{"formula": "monoclinic Sb4SSe2Te3", "sg": "Cm, #8", "xc": "PBE+D3(BJ)", "lattice constant a [Å]": 19.39, "lattice constant b [Å]": 4.122, "lattice constant c [Å]": 7.142, "density [g/cm³]": 6.215, "mean distance to the nearest neighbour [Å]": 2.901, "β of the conventional cell [°]": 97.22}
{"formula": "TeMoO6", "sg": "P4/mbm", "case": "at 10 GPa", "xc": "GLLB-SC", "remark": "doubtful", "mean electron mass [m_e]": 0.31}
{"formula": "GaSb", "xc": "HSE06 hybrid DFT", "calculated band gap [eV]": 0.27, "observed": "band gap = 0.7 eV (sphalerite)"}
{"formula": "cubic Pb3SnGe4", "sg": "P-43m, #215", "xc": "MACE-MPA-0 (machine-learned potential)", "lowest optical phonon at the zone centre (negative if imaginary) [cm⁻¹]": 30.81}